First-principles data

At the r2SCAN level, Hf3N2O3 in Cmcm (+2.25% uniaxial strain along [001], other dimensions held) shows a mean distance to the nearest neighbour of 2.086 Å, a shortest distance from O to its first shell of neighbours of 2.063 Å and a longest distance from O to its first shell of neighbours of 2.348 Å.
At the PBE level, thortveitite-type Mg2As2O7 (+2% biaxial (001) strain at constant perpendicular cell length) shows a mean distance to the nearest neighbour of 1.790 Å, a shortest distance from Mg to its first shell of neighbours of 2.114 Å and a longest distance from Mg to its first shell of neighbours of 2.271 Å.
At the r2SCAN level, Y3BiO4Se2 in Amm2 (+1% biaxial (010) strain at constant perpendicular cell length) shows a mean distance to the nearest neighbour of 2.444 Å, a shortest distance from Y to its first shell of neighbours of 2.232 Å and a longest distance from Y to its first shell of neighbours of 2.259 Å.
According to r2SCAN, TaVCN in P-6 (with the lattice vectors of TaNbCN) has a mean distance to the nearest neighbour of 2.075 Å and a mean distance from the V site to its first shell of neighbours of 2.138 Å.
According to PBEsol, CrO2 in P4_2/mnm (with the lattice vectors of MoO2) has a mean distance to the nearest neighbour of 2.016 Å and a mean distance from the Cr site to its 6 nearest neighbours of 2.016 Å.
According to r2SCAN, Ti5Ga4 in P6_3/mcm (+3% [0001] uniaxial strain, lateral dimensions fixed) has a mean distance to the nearest neighbour of 2.659 Å, a shortest distance from Ga to its first shell of neighbours of 2.610 Å and a longest distance from Ga to its first shell of neighbours of 2.884 Å.
At the r2SCAN+D3(BJ) level, W2SSe2Te in Cm (+3.6% shear deformation between [001] and [010]) shows a mean distance to the nearest neighbour of 2.494 Å, a shortest distance from S to its first shell of neighbours of 2.409 Å and a longest distance from S to its first shell of neighbours of 2.435 Å.
At the PBE level, In6AlP7 in R3m (on the lattice of Ga6AlP7) shows a mean distance to the nearest neighbour of 2.370 Å and a mean distance from the In site to its 4 nearest neighbours of 2.402 Å.
At the PBE+D3(BJ) level, BiSb3SeTe5 in Cm (-4.5% biaxial (100) strain at constant perpendicular cell length) shows a mean distance to the nearest neighbour of 2.955 Å, a shortest distance from Bi to its first shell of neighbours of 3.003 Å and a longest distance from Bi to its first shell of neighbours of 3.089 Å.
At the PBEsol level, In2AsSb in P-4m2 shows a mean distance to the nearest neighbour of 2.695 Å, a lattice constant a of 4.447 Å, a lattice constant c of 6.287 Å and a mean distance from the In site to its 4 nearest neighbours of 2.724 Å.
According to PBE, Cs2MnFeS4 in Imm2 (-3% biaxial strain in the (001) plane, other dimensions held) (remark: not the ground state) has a mean distance to the nearest neighbour of 2.488 Å, a shortest distance from Fe to its first shell of neighbours of 2.205 Å and a longest distance from Fe to its first shell of neighbours of 2.209 Å.
At the PBEsol level, Rb2NiF6 in Fm-3m (with the lattice vectors of Cs2NiF6) shows a mean distance to the nearest neighbour of 2.097 Å and a mean distance from the Rb site to its 12 nearest neighbours of 3.152 Å.
At the PBEsol level, a sheet of VO2 (with the lattice vectors of NbO2) shows a mean distance to the nearest neighbour of 2.024 Å, a height between the outermost atoms of 2.192 Å and a mean distance from the V site to its 6 nearest neighbours of 2.024 Å.
According to PBEsol, NiAs-type SnCu (-4.5% [0001] uniaxial strain, lateral dimensions fixed) has a mean distance to the nearest neighbour of 2.517 Å, a shortest distance from Sn to its first shell of neighbours of 2.661 Å and a longest distance from Sn to its first shell of neighbours of 2.661 Å.
According to PBE, a sheet of BiCl3 (on the lattice of YCl3) has a mean distance to the nearest neighbour of 2.743 Å, a height between the outermost atoms of 3.169 Å and a mean distance from the Bi site to its 6 nearest neighbours of 2.743 Å.
According to r2SCAN, Nb2Cr2CN in P4mm (-2.25% biaxial strain in the (001) plane, other dimensions held) has a mean distance to the nearest neighbour of 2.062 Å, a shortest distance from N to its first shell of neighbours of 2.016 Å and a longest distance from N to its first shell of neighbours of 2.308 Å.
According to PBE+D3(BJ), VReS2Se2 in P3m1 (with the lattice vectors of MoReS2Se2) has a mean distance to the nearest neighbour of 2.408 Å and a mean distance from the V site to its 6 nearest neighbours of 2.401 Å.
According to PBE, a sheet of SnO (uniaxial strain of +4.8% parallel to the shortest primitive vector, no Poisson relaxation) has a mean distance to the nearest neighbour of 2.256 Å, a height between the outermost atoms of 2.292 Å, a shortest distance from O to its first shell of neighbours of 2.256 Å and a longest distance from O to its first shell of neighbours of 2.291 Å.
At the PBEsol level, 3C-SiC (+3% biaxial (111) strain at constant perpendicular cell length) shows a mean distance to the nearest neighbour of 1.899 Å, a shortest distance from C to its first shell of neighbours of 1.899 Å and a longest distance from C to its first shell of neighbours of 1.933 Å.
At the PBEsol level, a sheet of ordered Mg0.5Zn0.5Br2 shows a mean distance to the nearest neighbour of 2.621 Å, a height between the outermost atoms of 3.001 Å, a lattice constant a of 3.762 Å, a lattice constant b of 6.521 Å and a mean distance from the Zn site to its 6 nearest neighbours of 2.614 Å.
At the PBE+D3(BJ) level, Ta3WS8 in Imm2 (+2.4% biaxial strain in the (010) plane, other dimensions held) shows a mean distance to the nearest neighbour of 2.462 Å, a shortest distance from S to its first shell of neighbours of 2.437 Å and a longest distance from S to its first shell of neighbours of 2.490 Å.
At the PBEsol level, a sheet of VSnSe4 (uniaxially strained in-plane by +2%, normal to a shortest lattice vector, remaining dimensions unchanged) shows a mean distance to the nearest neighbour of 2.523 Å, a height between the outermost atoms of 3.085 Å, a shortest distance from V to its first shell of neighbours of 2.469 Å and a longest distance from V to its first shell of neighbours of 2.505 Å.
According to PBE, GeSiN2O in P2_1 (+2% biaxial (100) strain at constant perpendicular cell length) has a mean distance to the nearest neighbour of 1.717 Å, a shortest distance from O to its first shell of neighbours of 1.646 Å and a longest distance from O to its first shell of neighbours of 1.787 Å.
At the PBE level, HfGeSi2O8 in Pmmm (+3.6% [100] uniaxial strain, lateral dimensions fixed) shows a mean distance to the nearest neighbour of 1.886 Å, a shortest distance from Ge to its first shell of neighbours of 1.844 Å and a longest distance from Ge to its first shell of neighbours of 1.981 Å.
According to PBEsol, Hf2W2NbN5 in Cm (with the lattice vectors of Hf2Ti2NbN5) has a mean distance to the nearest neighbour of 2.137 Å and a mean distance from the W site to its 6 nearest neighbours of 2.197 Å.
According to PBE, ordered Ga0.5Al0.5N in P3m1 (+3% shear deformation between [0001] and [1-100]) has a mean distance to the nearest neighbour of 1.924 Å, a shortest distance from N to its first shell of neighbours of 1.910 Å and a longest distance from N to its first shell of neighbours of 1.988 Å.
At the PBEsol level, low cristobalite (SiO2) (+2.25% shear deformation between [110] and [001]) shows a mean distance to the nearest neighbour of 1.619 Å, a shortest distance from Si to its first shell of neighbours of 1.617 Å and a longest distance from Si to its first shell of neighbours of 1.624 Å.
At the rev-vdW-DF2 level, MgSnO2 in P4mm (with the lattice vectors of CdSnO2) shows a mean distance to the nearest neighbour of 2.087 Å and a mean distance from the Mg site to its 4 nearest neighbours of 2.032 Å.
At the PBEsol level, LiSbS2 in C2/c (+1% biaxial (100) strain at constant perpendicular cell length) shows a mean distance to the nearest neighbour of 2.602 Å, a shortest distance from Li to its first shell of neighbours of 2.672 Å and a longest distance from Li to its first shell of neighbours of 2.758 Å.
According to PBE+D3(BJ), Ge3S5Se in P3m1 (with the lattice vectors of Sn3S5Se) has a mean distance to the nearest neighbour of 2.526 Å and a mean distance from the Ge site to its 6 nearest neighbours of 2.530 Å.
According to PBE, BaCa2Sn3O9 in P4/mmm (on the lattice of BaSr2Sn3O9) has a mean distance to the nearest neighbour of 2.221 Å and a mean distance from the Ca site to its 12 nearest neighbours of 2.890 Å.
According to PBEsol, PtGe in Pnma (with the lattice vectors of NiGe) has a mean distance to the nearest neighbour of 2.387 Å and a mean distance from the Pt site to its 10 nearest neighbours of 2.553 Å.